DFT results

With DD-PBE0 on HSE06 geometries, we obtain for selenium incorporated on the oxygen sublattice (SeO) in wurtzite zinc oxide (space group P63mc, #186) (charge +1, spin 1/2, about C1 symmetry, nucleus: Se with 4 Zn at 2.38 to 2.49 Å, part of the defect and with the most spin) (remark: the isotropic part lacks core polarization) an isotropic part of the ⁷⁷Se hyperfine interaction of -71.8 MHz and a ⁷⁷Se anisotropic HFCC A_dip (A∥ = A_iso + 2A_dip) of 296 MHz.
Calculations on selenium incorporated on the oxygen sublattice (SeO) in IGZO (InGaZnO4) (space group P2/m, #10) (Ga and Zn ordered in rows, charge +1, spin 1/2, on the O site with 2 Ga and 2 Zn at a mean 2.03 Å, about Cs symmetry, nucleus: Se with 2 Ga at 2.33 Å and 2 Zn at 2.35 to 2.51 Å, part of the defect and with the most spin) with PBEsol on HSE06 geometries (remark: this charge is never the stable one; the isotropic part lacks core polarization; in a test radical the isotropic part was over 25% off the all-electron value) yield an isotropic part of the ⁷⁷Se hyperfine interaction of 67.5 MHz and a ⁷⁷Se anisotropic HFCC A_dip (A∥ = A_iso + 2A_dip) of 265 MHz.
Calculations on the selenium-vacancy pair (SeSi–VSi) in diamond cubic silicon (space group Fd-3m, #227) (charge 0, spin 1, about C3v symmetry, nucleus: Se with 3 Si at 2.43 Å, part of the defect, 3.71 Å from the atom with the most spin) with DD-PBE0 on HSE06 geometries (remark: the ground state is unsure; the isotropic part lacks core polarization) yield an isotropic part of the ⁷⁷Se hyperfine interaction of -24.6 MHz and a ⁷⁷Se anisotropic HFCC A_dip (A∥ = A_iso + 2A_dip) of 0.32 MHz.
With r²SCAN on HSE06 geometries, we obtain for selenium incorporated on the oxygen sublattice (SeO) in alpha-quartz silica (charge +1, spin 1/2, about C1 symmetry, nucleus: Se with 2 Si at 2.28 to 2.30 Å, part of the defect and with the most spin) (remark: the isotropic part lacks core polarization; in a test radical the isotropic part was over 25% off the all-electron value) an isotropic part of the ⁷⁷Se hyperfine interaction of 15.5 MHz and a ⁷⁷Se anisotropic HFCC A_dip (A∥ = A_iso + 2A_dip) of 419 MHz.